First-principles data

r2SCAN on r2SCAN+rVV10 geometries predicts that a surface Ge atom (bonded to H and 3 Ge; 2.1 Å below the surface's top heavy atom; one of 4 alike) of (SH + H)/Ge(100)-(2×1) (one pair per dimer, all SH on one side of the row) has a Bader effective charge of germanium in the ground state of 0.30 e, a Bader charge of Ge with the core hole (hole charge included) of -0.01 e and a max–min spread in initial-state Ge 3d5/2 chemical shifts among like atoms of 0.05 eV.